tetragonal In$_2$AlP$_3$ (I-4m2, #119), at 600 K; r2SCAN; median mean free path Λ of thermal energy carriers: 220 nm; median phonon group velocity (heat-carrying modes): 2.8 km s⁻¹; median phonon lifetime (heat-carrying modes): 75 ps